{"formula": "wolframite indium niobate", "xc": "LAK", "energy of formation [eV/atom]": -2.6}
{"formula": "Bi3(TeO6)(BO3)", "sg": "P63", "xc": "r²SCAN+D4", "energy of formation [eV/atom]": -1.6}